Simulation summary

Au2Cu9Ge (space group No. 123) | r2SCAN meta-GGA | L* (CIELAB colour) 84 | a* value 1 | CIELAB b* (+ yellow, − blue) 5 | CIELAB chroma C* 5
Ag2CoY5 (space group No. 55) | r2SCAN meta-GGA | L* (CIELAB colour) 79 | a* value -1 | CIELAB b* (+ yellow, − blue) 3 | CIELAB chroma C* 3
PdRu5Y6 (space group No. 71) | r2SCAN meta-GGA | L* (CIELAB colour) 73 | a* value 4 | CIELAB b* (+ yellow, − blue) 8 | CIELAB chroma C* 9
SrLa2InO (space group P4/mmm) | r2SCAN+rVV10 | L* (CIELAB colour) 78 | a* value 2 | CIELAB b* (+ yellow, − blue) 3 | CIELAB chroma C* 3
Ir5Rh (space group No. 65) | r2SCAN meta-GGA | L* (CIELAB colour) 90 | a* value 0.00 | CIELAB b* (+ yellow, − blue) -1 | CIELAB chroma C* 1
InIr3Sc4 (space group No. 123) | r2SCAN meta-GGA | L* (CIELAB colour) 69 | a* value 11 | CIELAB b* (+ yellow, − blue) 7 | CIELAB chroma C* 13
GaPt4Si3 (space group No. 6) | r2SCAN meta-GGA | L* (CIELAB colour) 73 | a* value 1 | CIELAB b* (+ yellow, − blue) -4 | CIELAB chroma C* 4
IrNiSrP2 (space group No. 119) | r2SCAN meta-GGA | L* (CIELAB colour) 66 | a* value 11 | CIELAB b* (+ yellow, − blue) 6 | CIELAB chroma C* 12